DFT results

Compound, Space group, System, Method, Remark, Surface energy [J/m²]
Rb2Co2NiS4(110) slab, Fmmm, slab thickness = 7.3 Å, HSE12s, doubtful: it includes the strain energy of another functional's geometry, 0.60
MgSc2Ge2(100) slab, P4/mbm, slab thickness = 13.9 Å, LDA, doubtful: it includes the strain energy of another functional's geometry, 1.57
Sc2Cu2Zn3, C2/m, "(100) surface, 12.5 Å film", PET-OMat-S (machine-learned potential), -, 1.26
Y3AsS2, Immm, "(100) surface, 7.9 Å film", r2SCAN+rVV10, -, 1.44
Pt5Sn(100) slab, C2/m, slab thickness = 12.5 Å, HISS, doubtful: it includes the strain energy of another functional's geometry, 1.86
KHgS, C2/m, "(001) surface, 21.3 Å film", r2SCAN, -, 0.20
CaLa2Ni4Ga2(010) slab, C2/m, slab thickness = 6.2 Å, r2SCAN, -, 1.24
InGaAsSb(110) slab, P4mm, slab thickness = 13.4 Å, LDA, -, 0.35
RbNaHg2Br6(11-20) slab, R-3, slab thickness = 3.6 Å, r2SCAN, doubtful: it includes the strain energy of another functional's geometry, 0.10
MgYAlGe2(11-20) slab, P3m1, slab thickness = 4.2 Å, PET-OMat-S (machine-learned potential), -, 0.83
Sr2ZnPAs, P21/m, "(100) surface, 7.0 Å film", r2SCAN, -, 0.40
Co2Ag3Al3, Cm, "(010) surface, 4.3 Å film", PBEsol, -, 1.67
Mg8LaSb6, R-3, "(11-20) surface, 8.1 Å film", HSE06, doubtful: it includes the strain energy of another functional's geometry, 0.70
CaSnO3(11-20) slab, R-3, slab thickness = 5.5 Å, r2SCAN, -, 1.25
MgLu2TiO6(11-20) slab, R-3, slab thickness = 8.1 Å, HISS, doubtful: it includes the strain energy of another functional's geometry, 1.23
ErAuSn, P63mc, "(10-10) surface, 4.0 Å film", PBEsol, -, 1.14
SrSeO3, Pnma, "(100) surface, 12.5 Å film", MACE-MPA-0+D3(BJ) (machine-learned potential), -, 0.47
SrCo2Sb2(101) slab, I4/mmm, slab thickness = 8.0 Å, HISS, doubtful: it includes the strain energy of another functional's geometry, 0.31
Ca2MgAg3(10-10) slab, P-3m1, slab thickness = 4.3 Å, HSEsol, doubtful: it includes the strain energy of another functional's geometry, 0.78
Pd6ZnSi(100) slab, I4/mmm, slab thickness = 4.0 Å, PET-OMat-S (machine-learned potential), -, 1.19
TaNbGe(001) slab, Pnma, slab thickness = 16.9 Å, SevenNet-l3i5 (machine-learned potential), -, 1.83
YbIr(110) slab, Pm-3m, slab thickness = 13.9 Å, HSE06, doubtful: it includes the strain energy of another functional's geometry, 1.22
Ti2TaSb, P4/mmm, "(110) surface, 4.9 Å film", PBEsol, -, 1.60
LaCrOSe2(010) slab, C2/m, slab thickness = 7.7 Å, r2SCAN+rVV10, doubtful: it includes the strain energy of another functional's geometry, 1.19
CuHg2BS4(100) slab, I-4, slab thickness = 10.9 Å, r2SCAN, -, 0.61
VPt(110) slab, P4/mmm, slab thickness = 13.2 Å, BEEF-vdW, -, 2.56
Ti4TaRu3Al2, P4mm, "(110) surface, 4.3 Å film", PET-MAD-S 1.6 (machine-learned potential), -, 2.01
PtPdSi2(010) slab, Pmc2_1, slab thickness = 6.0 Å, r2SCAN, -, 2.03
IrIn3(010) slab, Pnma, slab thickness = 12.5 Å, SCAN+rVV10, doubtful: it includes the strain energy of another functional's geometry, 1.13
CaScCu2Ge2, P-3m1, "(11-20) surface, 8.4 Å film", r2SCAN, -, 1.34
PdAg3, Pmmn, "(100) surface, 9.3 Å film", r2SCAN, -, 1.05
pyrite-type PbO2(001) slab, -, slab thickness = 8.1 Å, r2SCAN+rVV10, -, 1.36